DFT results

the gas-phase ligand exchange ZrCl4 + Si2H6 → ZrHCl3 + SiH3SiH2Cl was studied in ωB97X-D3(BJ), where its Δ_rS(298 K, 1 bar) equals 29.5 J/(mol K) and its zero-point vibrational energy contribution to the heat of reaction equals -1.9 kJ/mol.
Within rev-vdW-DF2, the reaction CCCCC* → CCCC* + C* on Mo(321) is found to have a C–C separation in the transition state of the bond undergoing scission of 2.09 Å, an abs(ν_imag) at the TS, rigid slab of 240 cm-1, a net Bader charge on the adsorbate in the activated complex of -3.42 e and a change in forward activation energy on including zero-point energy of -0.06 eV.
H at an interstitial site paired with a C dopant on a Si site in β-silicon nitride (charge -1, atom: C with 1 H at 1.09 Å and 3 N at 1.48 to 1.54 Å, part of the defect) was studied in PBEsol ΔSCF on r²SCAN geometries (remark: such values missed their lab check), where its C 1s core-level binding energy shift relative to substitutional C on the Si site in charge state 0 equals -1.97 eV.
Within RPBE//rev-vdW-DF2, AlBrCl adspecies on the Al termination of Al3Ta(110) (remark: the same calculation in rev-vdW-DF2 missed its lab check) is found to have an E_form using solid Al and HBr, HCl and H2 gases as references of -2.67 eV.
the gas-phase dissociative electron attachment e⁻ + Li(MeCp) → Li + MeCp⁻ was studied in PBE0-D3(BJ)//ωB97X-D3(BJ) (remark: not checked against measurements), where its 0 K thermochemical threshold energy equals 1.80 eV.
tetragonal titanium trialuminide [I4/mmm, no. 139] (tetragonal D0_22, Al excess of 0.2 at.%) was studied in RPBE + transition-state theory with r²SCAN vibrations (remark: the same calculation in r2SCAN missed its lab check on diffusion in compounds), where its Arrhenius activation energy of the basal-plane mass-transport diffusion coefficient of Ti (not the tracer coefficient) at 300 °C equals 2.98 eV, its log10 D of Ti (D in cm²/s, net transport, not tracer) at 100 °C, perpendicular to the c axis equals -42.5, its log10 D of Ti (D in cm²/s, net transport, not tracer) at 300 °C, perpendicular to the c axis equals -28.4 and its log10 D of Ti (D in cm²/s, net transport, not tracer) at 400 °C, perpendicular to the c axis equals -24.5.
Within r²SCAN+rVV10, Al0.83Sc0.17N in the flat-layer P6_3/mmc-type hexagonal structure (planarity imposed), 4.17% of cation sites occupied by Gd (relaxed lattice parameters and positions (zero stress), one Al38Sc8Gd2N48 SQS, no configurational averaging) is found to have an effective coordination number of aluminum of 4.5, an average bond length of Al of 1.967 Å, an effective coordination number of gadolinium of 4.9, an average bond length of Gd of 2.212 Å, an effective coordination number of scandium of 4.8 and an average bond length of Sc of 2.095 Å.
self-trapped holes (a peroxide at charge +2) in amorphous InGaZnO4 (charge +2, as a peroxide ion, with O bonded to Ga at 1.99 Å, In at 2.40 Å, and O bonded to Ga at 1.92 Å, Zn at 2.12 Å, Zn at 2.41 Å) was studied in r²SCAN (remark: a learned potential made the glass; the holes would rather be in the valence band), where its r(O–O) equals 1.505 Å, its highest harmonic vibrational frequency of the defect atoms (host fixed) equals 837 cm-1 and its avg. Bader charge per atom of that O equals -0.71 e.
A Fe dopant on an In site in cubic indium(III) oxide (S6-symmetric In site, charge +2, 3 unpaired electrons, no free-carrier scattering, 1e20 defects/cm³) was studied in r²SCAN + T-matrix and Boltzmann transport (remark: this method missed its lab check on dopants that give free carriers; the defect's scattering is probably a little low; leaves out scattering by the defect's spin or reorientation; the change in the bonds probably reaches beyond the atoms calculated), where its drop in κ_lat at room temperature equals 11 % and its extra thermal resistivity at room temperature equals 8.8 m K/kW.
The reaction BH3(g) → BH2* + H* (dissociative adsorption) at the two atoms of one dimer (bare Ge and bare Ge) on clean Si(001)-2×1 whose outermost atomic layer is Ge (lateral cell area of 2.36 nm²) was studied in r²SCAN+rVV10, where its d(B–Ge) at the TS (bond formed) equals 2.02 Å, its d(H–Ge) at the TS (bond formed) equals 1.58 Å, its R(B-H) in the transition-state geometry, bond broken equals 1.92 Å and its lower bound on the TS imaginary frequency equals 369 cm-1.
Within HSE06 on r²SCAN geometries, a Zn atom (neighbours O at 1.97, 1.97, 2.01 and 2.04 Å; nearest metal Zn at 3.02 Å; 2.65 Å from the defect) at an O vacancy (charge +2; the missing O was bonded to 1 In, 1 Ga and 1 Zn; nearest metals In at 2.2 Å, Ga at 2.5 Å, Zn at 2.7 Å, Zn at 3.0 Å and Ga at 3.8 Å) in amorphous 1:3:2 indium-gallium-zinc oxide (remark: such values missed their lab check; a learned potential made the glass; includes a lasting rearrangement of the glass; the sign means little, as η is near 1) is found to have an electric quadrupole interaction constant C_Q(⁶⁷Zn) of -8.9 MHz and an EFG asymmetry parameter η of 0.90.
Within r²SCAN ΔSCF on r²SCAN+rVV10 geometries, a Cl atom (in Cl3Ti; bonded to Ti, and to Rh of the surface; one of 2 alike) of the adsorbed product of the step TiCl4 → TiCl3* + Cl* on bare Rh(111) (coverage 1.01 per nm²) (remark: its lab check passed, but had no case like this; the product may have lower forms) is found to have an E_B(Cl 2p3/2) (E_F = 0, calibrated to one experimental line) of 198.58 eV.
the surface step C2H2* + O* → CHC* + OH* on the (111) face of nickel was studied in RPBE//rev-vdW-DF2, where its E_act vs. separately adsorbed reactants equals 1.60 eV.
An N atom (bonded to N; one of 2 alike) of gaseous nitrogen (N2) (isolated molecule) was studied in r²SCAN ΔSCF on r²SCAN+rVV10 geometries, where its N 1s binding energy (referenced to the vacuum level, calibrated to one measured line) equals 409.88 eV, its ΔBE(N 1s) vs. gas-phase NH3 (reference N bonded to 3 H) equals 4.36 eV, its N 1s binding-energy shift excluding final-state relaxation, relative to N coordinated to 3 H in gaseous NH3 equals 3.33 eV and its screening term in ΔE_B(N 1s) relative to N bound to 3 H in NH3(g) equals 1.03 eV.
Ag at an interstitial site in CuAu-ordered Ga0.5Al0.5As [P-4m2, no. 115] (alloy with ordered site occupancies, growth conditions best suited to forming the defect, μ_Ag − μ_Ag(elemental) = 0 eV) was studied in r²SCAN with HSE06 band edges (remark: a lower state may be missing; the guest may have taken a host atom's site; not checked against measurements), where its defect formation energy of the -1 charge state for E_F at the valence band edge equals 4.17 eV.
Within RPBE ΔSCF on r²SCAN+rVV10 geometries, a surface Al atom (bonded to 6 Ru and 4 Al, and to N of the adsorbate; level with the adsorbate-free surface's top heavy atom) beside intact adsorbed pyrrole on bare RuAl(110) surface (surface coverage 1.00 nm⁻²) (remark: its lab check passed, but had no case like this) is found to have an aluminum 2p3/2 core-electron binding energy shift (ΔCEBE) from the same level in the substrate of 0.62 eV.
cubic tungsten [Im-3m, no. 229] (under [221] uniaxial tensile stress) was studied in r²SCAN, where its σ_true (tension, ε = 30%) equals 42.9 GPa.
the gas-phase reaction BH2N(C(CH3)(NCH3))(CH3) → BH2N(C(CH3)(N))(CH3) + CH3 was studied in r²SCAN+rVV10//PBE0-D3(BJ) (remark: not checked against measurements), where its molar enthalpy of reaction at 298 K equals 295.0 kJ/mol.
Within LAK on r²SCAN geometries, an In atom (bonded to 5 O; 3.06 Å from the defect) at an O vacancy holding one H (charge -1; as H on metal; the missing O was bonded to 2 In and 1 Zn; nearest metals In at 1.9 Å, Zn at 2.1 Å, In at 2.2 Å, In at 3.2 Å and Zn at 3.6 Å) in a-InZnO (In:Zn = 1:1) (remark: such values missed their lab check, which had only other elements; a learned potential made the glass; the structure isn't a minimum in HSE06; it may ionize in a larger cell; metals trap two of the electrons, and in HSE06 such forms are almost never as stable as charge +1) is found to have a ¹¹⁵In nuclear quadrupole coupling constant (C_Q) of -226 MHz.
tetragonal (P42/nmc) ZrO2 with Gd on 6.25% of the cation sites and compensating vacancies on 1.56% of the O sites (clamped to the polar phase's (001) plane at +3% biaxial strain, in its own lowest orientation, one quasi-random Zr30Gd2O63 cell) was studied in r²SCAN+rVV10 (remark: not checked against measurements; the tetragonal cell is distorted, and is tetragonal only on average), where its average ion-clamped dielectric constant ε_∞ equals 4.82.
A Hf vacancy in o-hafnia [Pca21, no. 29] (charge -1, spin 1/2, about C1 symmetry, nucleus: Hf with 7 O at 2.06 to 2.39 Å, 3.23 Å from the atom with the most spin) was studied in r²SCAN on HSE06 geometries (remark: the state is in doubt; the electron may be partly the host's own; the isotropic part lacks core polarization), where its A_iso(¹⁷⁷Hf) equals -6.11 MHz and its axial hyperfine constant b of hafnium-177 with A∥ = a + 2b equals -0.15 MHz.
The etch step (*CH2)2(*O)SiF + HCl(g) → (*CH2)(*O)SiClF + *CH3 (HCl breaking the Si-C back bond; CH2 in place of two of the site's O neighbours) on α-cristobalite SiO2(101) with 4.9 single silanols per nm² (1.63 nm² cell) was studied in rev-vdW-DF2//r²SCAN+rVV10 (remark: not checked against measurements), where its adsorption energy before reaction (negative if bound) equals -0.48 eV, its reaction energy referenced to the separated reactants equals 0.10 eV and its ΔE_rxn (separated reactants → product, most favourable site found) equals -0.09 eV.
Within HSE06-D3(BJ)//r²SCAN+rVV10, the reaction O-H* + RuO4 → O-RuO3(OH)* on Cu2O(100) with 5.6 bridging OH per nm² (a model of copper's native oxide) (1.43 nm² cell) (remark: r2SCAN+rVV10 missed its lab check on barriers; a lower path may exist; a structure isn't fully relaxed; an electron probably moves on adsorption; its electronic state is in doubt; the path was followed in a higher electronic state) is found to have an E_a from the adsorbed state of 0.77 eV.
the surface reaction cyclo[C(CC)CCC(CH)CHCH](ads) → cyclo[C(C)CCC(CC)CHCH](ads) + H(ads) on Ru(10-15) was studied in r²SCAN+rVV10//rev-vdW-DF2 (remark: not checked against measurements), where its reaction energy for separately adsorbed reactants and products equals 0.10 eV.
Within transition-state theory on optB88-vdW//r²SCAN+rVV10, the reaction AsH3 → AsH2* + H* (with the H going to the surface's O) on a-Al2O3 (7.2 OH/nm²) (1.11 nm² supercell, gas pressure 10 Pa) (remark: r2SCAN+rVV10 missed its lab check on sticking probabilities; a lower path may exist; one patch of a glass that a learned potential made; the product can fall back, so it assumes a further step that takes 1 s; the slab has a lower form) is found to have a log10 of the net rate per site in s⁻¹ at 150 °C, ignoring competing reactions of -12.9, a log10 of the net rate per site in s⁻¹ at 250 °C, ignoring competing reactions of -12.6, a log10 of the net rate per site in s⁻¹ at 350 °C, ignoring competing reactions of -12.3 and a log10 of the net rate per site in s⁻¹ at 450 °C, ignoring competing reactions of -12.1.
Within r²SCAN+rVV10//rev-vdW-DF2, the (001) surface of Rh2Si [Pnma] (outer planes as cut: Si/Rh/Rh/Si at depths of 0.0/0.7/1.5/2.1 Å, axes: 5.5 × 3.9 × 7.4 Å) (remark: not checked against measurements) is found to have a surface energy σ (at mid-range chemical potentials) of 2.88 J/m2.
an O vacancy decorated with NH near the interface of amorphous Al2O3 on amorphous InGa3Zn2O8 (a-InGa3Zn2O8 side of interface 1, d = 0.3 Å) was studied in TASK (remark: one site in one model; one charge is only metastable; the glass itself may hold the carrier; the passivant doesn't stay bonded at the defect; the same calculation in HSE06 missed its lab check), where its thermodynamic transition level ε(+2/+1) relative to the valence band maximum of amorphous InGa3Zn2O8 equals -0.19 eV.
Within rev-vdW-DF2//PBE0-D3(BJ), the gas-phase reaction Cu(hfac)2 → Cu(CF3C(O)CHCO)(hfac) + CF3 (hfac: hexafluoroacetylacetonate) (remark: not checked against measurements) is found to have a molar enthalpy of reaction at 298 K of 269.7 kJ/mol.
Within LAK on r²SCAN geometries, an O atom (bonded to 3 In; 3.96 Å from the defect) at an O vacancy holding one H (charge -1; as H on metal; the missing O was bonded to 2 In and 2 Ga; nearest metals Ga at 1.8 Å, Ga at 2.2 Å, In at 2.3 Å, In at 2.3 Å and Ga at 3.4 Å) in amorphous 4:1:1 indium-gallium-zinc oxide (remark: such values missed their lab check; a learned potential made the glass; the structure isn't a minimum in HSE06; it may ionize in a larger cell; metals trap two of the electrons, and in HSE06 such forms are almost never as stable as charge +1) is found to have a ¹⁷O quadrupolar coupling constant C_Q of 5.17 MHz.
an isolated pair of neutral Ne and K atoms (lowest electronic state found, relative to the separate atoms) was studied in scalar-relativistic LDA (remark: not checked against measurements), where its interaction potential at an internuclear distance of 2.6 Å equals 0.026 eV, its interaction potential at an internuclear distance of 2.8 Å equals -0.001 eV and its interaction potential at an internuclear distance of 3 Å equals -0.012 eV.
An O atom (bonded to H and C, and to Ni of the surface) of intact adsorbed EtCOOH on bare NiSi(010), in the setting Pnma, whose b is the shortest axis (coverage 0.89 per nm²) was studied in PBEsol ΔSCF on r²SCAN+rVV10 geometries (remark: not checked against measurements; the thin slab distorts; the surface is metastable, as it has a lower form; at best metastable, as a reacted form is lower; a bond of the surface opens), where its core-level O 1s binding-energy shift (relative to O bonded to H and C in gaseous EtCOOH, after adding the adsorbate-free surface's work function) equals -2.85 eV.
The reaction O-H* + HfCl4 → O-HfCl3* + HCl at a full inhibitor layer of 3-hexyne (bound by hexyne + H* → C6H11*; 2.7 per nm²), less one molecule per cell, on amorphous TiO2 with 4.1 OH per nm² (1.46 nm² cell) was studied in HSE06-D3(BJ)//r²SCAN+rVV10 (remark: not checked against measurements; an unconfirmed saddle; one patch of a glass that a learned potential made), where its ΔE_TS (vs. separated reactants) equals -1.35 eV, its E_a from the adsorbed state equals 1.07 eV and its transition-state energy difference between the inhibited and uninhibited surfaces (inhibited − uninhibited, each at its best site) equals 0.32 eV.